Calculated properties

DFT (r2SCAN) run on Cu2HfIn2Pd2Ti (P-4m2) finished: Drude plasma frequency = 3.62 eV, root mean square (RMS) electron velocity on the Fermi surface = 4.42 ×10⁵ m/s, ρ·λ = 17.5 ×10⁻¹⁶ Ω m², minimum plasma frequency = 3.50 eV, highest plasma frequency ω_p in any direction = 3.67 eV, ρλ along the most favorable axis = 16.9 ×10⁻¹⁶ Ω m²
DFT (r2SCAN) run on WMoNiRu (Pmmm) finished: magnitude of e²qQ/h at the Ru site = 31.6 MHz, position of the highest-frequency peak in the ruthenium NQR spectrum = 9.49 MHz
DFT (r2SCAN) run on Ge2Ru3SiZr3 (P-62m), 99Ru Mössbauer spectrum finished: Ru isomer shift δ (vs. Ru metal) = -0.30 mm/s, Ru quadrupole coupling constant = 0.16 mm/s, electric field gradient V_zz at Ru = 2.01 ×10²¹ V/m², electric field gradient asymmetry η at the ruthenium nucleus = 0.51
r2SCAN+rVV10 run on Br6CaPu (R-3) finished: formation enthalpy = -1.8 eV/atom
DFT (r2SCAN) run on As3KMg3O12Pd (C2/c) finished: calculated E_gap = 1.5 eV
DFT (r2SCAN) run on holmium orthotantalate (C2/c) finished: B_0 = 171 GPa
DFT (r2SCAN) run on MoNb4Ti4 (I4/mmm) finished: Drude plasma frequency = 3.96 eV, root mean square (RMS) electron velocity on the Fermi surface = 2.69 ×10⁵ m/s, ρ·λ = 9.10 ×10⁻¹⁶ Ω m², minimum plasma frequency = 2.90 eV, highest plasma frequency ω_p in any direction = 5.50 eV, ρλ along the most favorable axis = 4.87 ×10⁻¹⁶ Ω m²
DFT (r2SCAN) run on SnTi5Zn2 (I4/mmm) finished: μ_0M = 0.23 T, spin polarisation P(E_F) = -3 %
r2SCAN+rVV10 run on C12H20N2O6 (P-1) finished: B_0 = 16 GPa
r2SCAN+U run on iron(III) oxyfluoride (P21) finished: density-of-states mass of conduction electrons = 11 m_0, N_c at 300 K = 9.4e+20 cm^-3, energy separation to the next conduction band of the same spin = 0.02 eV, effective hole mass = 2.4 m_0, valence band DOS mass = 3.3 m_0, effective density of states for holes at T = 300 K = 1.5e+20 cm^-3
r2SCAN+U run on RaPuO4(OH)·H2O (P-1) finished: closest O–H contact distance = 0.97 Å, closest Pu–O contact distance = 1.86 Å, closest Ra–O contact distance = 2.73 Å
DFT (r2SCAN) run on GaGeTi2 (P21/m) finished: ε_2^inter(0.5 eV) = 27, ε_2^inter(0.75 eV) = 32, ε_2^inter(1 eV) = 32, ε_2^inter(1.25 eV) = 26, ε_2^inter(1.5 eV) = 21, ε_2^inter(2 eV) = 17